Q: What does scalar-relativistic r2SCAN give for a two-atom system of uncharged Lu and Pb in free space (lowest electronic state found, interaction energy divided by the bare nuclear Coulomb repulsion) (remark: not checked against measurements; lacks spin-orbit coupling, which matters here)?
A: The V(r)/[Z₁Z₂e²/(4πε₀r)] at a separation of 2 Å is 0.000111, the V(r)/[Z₁Z₂e²/(4πε₀r)] at a separation of 2.2 Å is 2.25e-05, the V(r)/[Z₁Z₂e²/(4πε₀r)] at a separation of 2.4 Å is -2.7e-05 and the V(r)/[Z₁Z₂e²/(4πε₀r)] at a separation of 2.6 Å is -5.31e-05.